Ni2Fe3Ti(PO4)6 (R3, #146); r2SCAN+U; C15: 2.2 GPa
CaAu2Sb (calcium gold antimonide) (Pmmm, #47); r²SCAN; C11: 61.6 GPa; C12: 33.6 GPa; C13: 27.8 GPa; C22: 157 GPa; C23: 89.0 GPa; C33: 147 GPa